Formula; Space group; Functional; Result
V-Ni-Rh-Zn compound VNiRhZn; P4mm; DFT-r2SCAN; "Js 0.46 T; spin polarization at EF 46 %"
Y5InAl2; I4/mcm; DFT-r2SCAN; "Js 0.070 T; spin polarization at EF 14 %"
Ag5CoF8 (silver cobalt fluoride); I-4; r²SCAN+U; Js 0.26 T
MgCoZn2; I4/mmm; DFT-r2SCAN; "Js 0.24 T; spin polarization at EF -17 %"
CaHf2Ir3; P4/mmm; DFT-r2SCAN; "Js 0.006 T; spin polarization at EF 7 %"
YNi5As2 (yttrium nickel arsenide); Immm; DFT-r2SCAN; "Js 0.16 T; spin polarization at EF -24 %"
Ta2Co3Si (tantalum cobalt silicide); P6_3/mmc; DFT-r2SCAN; "Js 0.061 T; spin polarization at EF 12 %"
CsBaMn2I8 (cesium barium manganese iodide); P-3; r²SCAN+U+rVV10; "Js 0.19 T; spin polarization at EF 100 %"
SrMn3Ge2 (strontium manganese germanide); P6_3/mmc; DFT-r2SCAN; "Js 0.34 T; spin polarization at EF 4 %"
Tl2PaNpO6 (thallium protactinium neptunium oxide); I4/mmm; DFT-r2SCAN; Js 0.14 T
Fe4Ni5Pt; C2/m; DFT-r2SCAN; "Js 1.59 T; spin polarization at EF -54 %"
KCe(SO4)2·H2O; P2_1/c; r²SCAN+U; Js 0.059 T
KAmSiS4; P2_1; r²SCAN+rVV10; Js 0.40 T
C10H12CoN2O8S2; C2/c; r²SCAN+rVV10; Js 0.099 T
Ti-Co compound Ti2Co7; Fmmm; DFT-r2SCAN; "Js 1.02 T; spin polarization at EF -47 %"
Co2GaSe4; Fd-3m; DFT-r2SCAN; "Js 0.088 T; spin polarization at EF 100 %"